With r2SCAN+rVV10 on rev-vdW-DF2 geometries, we obtain for an ordered monolayer of the alkyne C20H38 (R-C≡CH → RCC* + ½ H2, R = octadecyl) on bare Rh(111) (remark: this kind of calculation missed its lab check) a grafting density σ with minimum energy per molecule (σ = 4.02, 4.6 or 5.36) of 4.02 molecules/nm².

Calculations on a Zn atom (neighbours O at 1.96, 1.96, 2.07 and 2.08 Å; nearest metal Ga at 2.92 Å; 3.93 Å from the defect) at an O vacancy (charge +2; the missing O was bonded to 3 Ga; nearest metals Ga at 1.5 Å, Ga at 2.0 Å, Ga at 2.8 Å, Ga at 3.0 Å and Ga at 3.4 Å) in a-Ga-Zn-O (cation ratio Ga:Zn = 5:1) with LAK on r2SCAN geometries (remark: such values missed their lab check; a learned potential made the glass) yield a ⁶⁷Zn quadrupole coupling constant (C_Q) of 18.1 MHz and an electric field gradient asymmetry parameter of 0.27.

With r2SCAN, we obtain for an H on metal at an O vacancy holding one H (charge -1; with two electrons trapped on metals) in amorphous In-Ga oxide (In:Ga = 1:5) (remark: such values missed their lab check, which had only other elements; a learned potential made the glass; some sites may ionize in a larger cell; some sites aren't minima in HSE06; some sites include a lasting rearrangement of the glass; most sites are probably less stable than at charge +1) an absolute ²H quadrupole coupling constant C_Q, averaged over 29 sites of 0.075 MHz, a lowest absolute value of C_Q(²H) across 29 sites of 0.036 MHz, a max abs(C_Q) for ²H over 29 sites of 0.112 MHz, a SD (1σ) of abs(C_Q) for ²H over 29 sites of 0.018 MHz, a ⟨abs(C_Q)⟩ of ²H over 6 sites bonded to 1 Ga of 0.077 MHz and a ⟨abs(C_Q)⟩ of ²H over 13 sites bonded to 2 Ga of 0.082 MHz.

With r2SCAN, we obtain for heavily silicon-doped AlP (F-43m, 1.5×10²¹ dopant atoms/cm³ on 6.25% of the phosphorus sites) (non-SOC calculation, ordered array of neutral impurities, host at its undoped r2SCAN lattice constants) (remark: not checked against measurements; its carriers are neither clearly free nor bound; the valence band edge is ill-defined) a mean energy of the Si p level in the valence band relative to the VBM of -0.12 eV, a bottom of the Si p level in the valence band (above the valence band edge) of -0.27 eV, a highest energy of the Si p-derived level in the valence band, above the VBM of -0.03 eV, a filling of the Si p level in the valence band of 100 % and a share on Si of the Si p level in the valence band of 28 %.